First-principles data

InAl2P3 (Cc) / DFT (PBEsol) / static dielectric constant: 11.6
Mg2SiO4 (Fddd) / PET-MAD-S 1.6 (machine-learned potential) / energy relative to the Fd-3m structure: 29.32 meV/atom
Cs2H2FCl3 (Fmm2), ε_[100] = +2.4%, uniaxial / PET-OMat-S (machine-learned potential) / energy relative to the unstrained cell: 0.810 meV/atom / uniaxial stress, positive in tension: 0.384 GPa
PrTeF (P4/nmm) / HSE06 hybrid DFT / magnetic moment: 0.67 μB per atom